| compound | space group | theory | lowest zone-center optical phonon frequency (negative if imaginary) [cm-1] |
|---|---|---|---|
| tetragonal Ti3Bi intermetallic | I4/mcm | PET-OMAD-S (machine-learned potential) | 61.04 |
| tetragonal Y2ScCu3 intermetallic | P4/mmm | PBEsol | 77.32 |
| ZrAu2Ga | Fm-3m | PET-MAD-S 1.6 (machine-learned potential) | 77.93 |
| rhombohedral AsCdInS | R3m | PET-MAD-S 1.6+D3(BJ) (machine-learned potential) | 38.88 |
| tetragonal ordered PbSnS1.5Se0.5 | P4mm | PET-OMat-S (machine-learned potential) | -63.37 |
| hexagonal Ta2Ni3Al intermetallic | P63/mmc | MACE-MPA-0 (machine-learned potential) | 50.71 |
| cubic NiCuAl2 intermetallic | Fm-3m | PET-OMat-S (machine-learned potential) | 143.2 |
| GaGe2Sb | I-42d | PET-OMat-S (machine-learned potential) | 55.59 |
| tetragonal Mn3Fe3Ni4 intermetallic | P4/mmm | MEAM (force field) | 50.94 |
| rhombohedral hafnium zirconium nitride Hf2ZrN2 | R3m | PET-OMat-S (machine-learned potential) | 75.62 |
| monoclinic Ca2Pd6Ga intermetallic | C2/m | PBEsol | 64.47 |
| monoclinic ordered Ta0.5Nb0.5Co | P21/m | MACE-MPA-0 (machine-learned potential) | 47.11 |
| Rb2NaRhCl6 | P-3m1 | PET-OMat-S (machine-learned potential) | 22.93 |
| Ba2HfS2Se2 | I4/mmm | PBEsol | 55.34 |
| monoclinic Co3CuAl4 intermetallic | P2/m | PBEsol | 98.89 |
| trigonal CoPt2Ni3 intermetallic | P-3m1 | EAM (force field) | 44.37 |